Simulation summary

* Fe3NiZnB4 in #44: r2SCAN calculated VBM–CBM gap 0.0 eV
* cubic ZrOS: r2SCAN enthalpy of formation -2.8 eV atom⁻¹
* AsOBr in #5: r2SCAN+D4 density ρ 3.50 g/cm3, ΔE vs. competing phases 51 meV per atom
* B2SO6 in #192: PBE0 net spin moment 0.0 μB per atom